compound & symmetry & system & functional & remark & solute-vacancy binding energy (positive if they attract) [eV] \\
\hline
TiSi2 & Cmcm & Ni migration by the vacancy mechanism, on Si's site, paired with a vacancy of Si, axes a < c < b & r2SCAN meta-GGA & not checked against measurements & -0.25 \\
iridium monosilicide (IrSi) & Pnma & vacancy-mediated vanadium diffusion, Ir sublattice, paired with V_Ir, lattice parameters b < a < c & PBEsol on r²SCAN geometries & not checked against measurements & 0.15 \\
ScAl & Pm-3m & Ir migration by the vacancy mechanism, on Al's site, paired with a vacancy of Al & RPBE on r²SCAN geometries & not checked against measurements & 0.28 \\